Calculated properties

Compound	Symmetry	System	Functional	Volume [Å³ per atom]
Co4Ni	Immm	+1.2% biaxial strain in the (100) plane	r²SCAN	10.9
PdAuZrMg	F-43m	-	GGA-PBEsol	17.7
RhMnCaP$_2$	I-4m2	-	MACE-MPA-0 (machine-learned potential)	15.6
Ti3MoRu2	Cmmm	-	BEEF-vdW	15.0
Ni$_3$Ba	R-3m	-	OFR2	18.8
B3NP2	Imm2	-3% uniaxial strain along [010]	GFN1-xTB (tight binding)	9.5
SrAg2Ga	R-3m	-	HSE	25.1
As$_2$OS$_2$	Cmc2$_1$	-	MACE-MPA-0+D3(BJ) (machine-learned potential)	19.1
W$_2$Pd$_2$TiHf	Imm2	uniaxial strain ε = +1.5% along [010]	PET-OMat-S (machine-learned potential)	17.4
SnSr$_3$Li$_4$GeN$_6$	Cm	-	GGA-PBEsol	13.5
Cd$_2$HgS$_2$Se	R3m	-	DFT-LDA	25.6
Ti6MoWGe4	C2/m	-	GGA-PBEsol	15.1
YKSe$_2$	R3m	-	GGA-PBEsol	28.4
Zr2TaNbGe2	Immm	+1.5% biaxial strain in the (001) plane	GGA-PBEsol	18.6
Cu$_8$Ru$_3$Ni	P-3m1	-	HSEsol	11.8
Al$_3$GaP$_3$Sb	P3m1	-	DFT-LDA	21.9